CaAgRhH6 (No. 216), nickel atom occupying a rhodium lattice site, 1 in 4
functional: SCAN
remark: doubtful: it includes the strain energy of another functional's geometry
substitutional energy: 2.24 eV

Nb2VIr5 (No. 38)
functional: r2SCAN
ρ: 16.70 g/cm3
mean nearest-neighbour distance: 2.717 Å
unit-cell edge length a: 4.465 Å
unit-cell parameter b: 5.573 Å
c lattice constant: 9.573 Å
average distance between V and its 12 nearest neighbours: 2.761 Å

Ag3Cu3Pt (Cmcm)
functional: PBEsol
formation energy referenced to the I4/mmm phases of Ag3Cu4 and Ag3Pt4: -54.38 meV per atom

MnFe3Co4Ni8 (No. 25)
functional: TM
electronic density of states near the Fermi level (within about 0.4 eV): 0.757 states/eV per atom
spin polarization near the Fermi level: -31.01 %
largest single-site spin moment (m_max): 3.241 Bohr magnetons

Al4N3P (11-20) (No. 156), 4.9 Å film
functional: PBEsol
E_vac − E_CBM: 3.72 eV

Pd2Ni6N (111) (No. 225), 8.4 Å film
functional: BLYP
remark: doubtful: it includes the strain energy of another functional's geometry
surface energy γ: 1.33 J m⁻²

InGaAs2 (100) (No. 115), 18.7 Å film
functional: r²SCAN+D3(BJ)-ATM
surface energy γ: 0.72 J m⁻²

MgLu2TiO6 (No. 14), scandium atom occupying a titanium lattice site, 1 in 4
functional: r²SCAN+rVV10
total spin moment per cell: 1 Bohr magnetons
largest single-site spin moment (m_max): 0.103 Bohr magnetons

IrCo6Ni (P-6m2), neutral Co vacancy (site 2 of 2), 24-atom cell
functional: PBEsol
electronic density of states near the Fermi level (within about 0.4 eV): 1.167 states/eV per atom
spin polarization near the Fermi level: -26.64 %
total spin moment per cell: 30.28 Bohr magnetons
largest single-site spin moment (m_max): 1.659 Bohr magnetons

ScHfCuGa (F-43m), (110) surface, 6.9 Å film
functional: PBEsol
net spin moment: 0.00 μ_B/atom

V2CAs2 (R-3m), sheet, 2 layers
functional: HSE06+D3(BJ)
calculated bandgap energy: 0.00 eV

In3Ga2PSb4 (R3m)
functional: N12
electronic density of states near the Fermi level (within about 0.4 eV): 0.102 states/eV per atom

TaPt (001) (No. 63), 13.4 Å film
functional: r2SCAN
electronic density of states near the Fermi level (within about 0.2 eV): 0.707 states/eV per atom

TiNbO4 (Pmma), (100) surface, 7.8 Å film
functional: LDA
net spin moment: 0.10 μ_B/atom

rhombohedral MoB2, magnesium atom occupying a molybdenum lattice site, 1 in 8
functional: OFR2
remark: doubtful: it includes the strain energy of another functional's geometry
substitutional energy: 1.48 eV

Fe2AgS3 (No. 64), bismuth atom occupying a sulfur lattice site (4-fold site), 1 in 12
functional: r2SCAN
unit-cell edge length a: 11.78 Å
unit-cell parameter b: 6.691 Å
c lattice constant: 12.87 Å
average nearest-neighbor distance at the 2-coordinate dopant site: 2.681 Å
lattice volume change on a per-atom basis: 16.64 %

K2MnI5 (No. 107)
functional: r2SCAN
net spin moment: 0.50 μ_B/atom

NaRaIrH6 (110) (No. 216), 5.6 Å film
functional: HISS+SOC
calculated minimum direct energy gap: 4.303 eV

Pt2Ni3Sn4 (P3m1), (11-20) surface, 8.3 Å film
functional: r2SCAN
surface energy γ: 1.20 J m⁻²

Hf5TiTe6 (No. 189)
functional: r2SCAN
ρ: 10.20 g/cm3
mean nearest-neighbour distance: 2.864 Å
unit-cell edge length a: 6.487 Å
c lattice constant: 7.622 Å
average distance between Ti and its 6 nearest neighbours: 2.847 Å
average distance between Hf and its 6 nearest neighbours: 2.889 Å

LaPdMnGe2 (No. 119), neutral palladium antisite on the germanium site, 25-atom cell
functional: PBEsol
average outward displacement of the defect's nearest neighbors: 0.007 Å
maximum atomic displacement in the host lattice: 0.170 Å

YbPdBi (No. 216), neutral native ytterbium interstitial, 24-atom cell
functional: r2SCAN
maximum atomic displacement in the host lattice: 0.184 Å

RhCu5 (10-10) (No. 155), 3.8 Å film
functional: r2SCAN
work function Φ: 4.59 eV

VRuGa (I4mm)
functional: r²SCAN+SOC
electronic density of states near the Fermi level (within about 0.2 eV): 0.471 states/eV per atom
⟨v_F⟩: 3.380 10⁵ m/s

Au4Cu4In (100) (No. 87), 12.1 Å film
functional: PET-OMat-S (machine-learned potential)
surface energy γ: 0.98 J m⁻²

Nb2SSeTe2 (No. 156), neutral selenium antisite on the tellurium site (site 1 of 2), 24-atom cell
functional: rev-vdW-DF2
remark: doubtful: the cells may differ in a second way, such as a distortion that only some of them made, so their differences needn't come from the stated change
electronic density of states near the Fermi level (within about 0.4 eV): 0.691 states/eV per atom

CaFe2SiP, slab cut parallel to the (100) plane, about 8 Å thick, with Sr for the outermost Ca
functional: r2SCAN
remark: doubtful
work function Φ: 3.35 eV

Ba2Au6ZnGa (No. 166)
functional: r2SCAN
electronic density of states near the Fermi level (within about 0.4 eV): 0.394 states/eV per atom

PtPdCuSn (No. 119), gold atom occupying a platinum lattice site, 1 in 8
functional: MACE-MPA-0 (machine-learned potential)
substitutional energy: 0.76 eV

PtNi3Al4 (I4/mmm), neutral Pt vacancy, 32-atom cell, from the pure elements
functional: HSE06
remark: doubtful: it includes the strain energy of another functional's geometry
formation enthalpy: 2.50 eV

Ti9In3O2 (No. 164)
functional: PBEsol
electronic density of states near the Fermi level (within about 0.4 eV): 1.072 states/eV per atom

Nb2Cr3Si (P63/mmc), neutral Cr-on-Nb antisite, 36-atom cell
functional: PBEsol
electronic density of states near the Fermi level (within about 0.4 eV): 0.665 states/eV per atom